Calculated properties

- CaFe2O4-type SrSc$_2$O$_4$: r²SCAN rms displacement at 298 K (Sr, a) 0.069 Å, rms displacement at 298 K (Sr, b) 0.065 Å, rms displacement at 298 K (Sr, c) 0.074 Å, rms displacement at 298 K (Sc, a) 0.065 Å, rms displacement at 298 K (Sc, b) 0.061 Å, rms displacement at 298 K (Sc, c) 0.062 Å
- La$_3$CoGaS$_7$ in No. 173: r²SCAN rms displacement at 298 K (La, c) 0.105 Å, rms displacement at 298 K (La, perpendicular to c) 0.090 Å, rms displacement at 298 K (Co, c) 0.105 Å, rms displacement at 298 K (Co, perpendicular to c) 0.103 Å, rms displacement at 298 K (Ga, c) 0.082 Å, rms displacement at 298 K (Ga, perpendicular to c) 0.099 Å
- Tl$_2$Zr$_3$OF$_{12}$ in No. 166: r²SCAN rms displacement at 298 K (F, c) 0.112 Å, rms displacement at 298 K (F, perpendicular to c) 0.108 Å
- Cu4PtO5 in P2/m: r²SCAN rms displacement at 298 K (O, a) 0.088 Å, rms displacement at 298 K (O, b) 0.070 Å, rms displacement at 298 K (O, c) 0.087 Å
- Sc$_2$Ti$_2$O$_7$ in No. 12: r²SCAN rms displacement at 298 K (O, a) 0.082 Å, rms displacement at 298 K (O, b) 0.104 Å, rms displacement at 298 K (O, c) 0.098 Å
- Mn$_5$B$_3$ in No. 140: r²SCAN rms displacement at 298 K (Mn, c) 0.057 Å, rms displacement at 298 K (Mn, perpendicular to c) 0.053 Å, rms displacement at 298 K (B, c) 0.074 Å, rms displacement at 298 K (B, perpendicular to c) 0.063 Å
- GeSi in P-6m2: r²SCAN rms displacement at 298 K (Ge, c) 0.078 Å, rms displacement at 298 K (Ge, perpendicular to c) 0.079 Å, rms displacement at 298 K (Si, c) 0.077 Å, rms displacement at 298 K (Si, perpendicular to c) 0.081 Å
- LaVO4 in P21/c: r²SCAN rms displacement at 298 K (O, a) 0.102 Å, rms displacement at 298 K (O, b) 0.105 Å, rms displacement at 298 K (O, c) 0.103 Å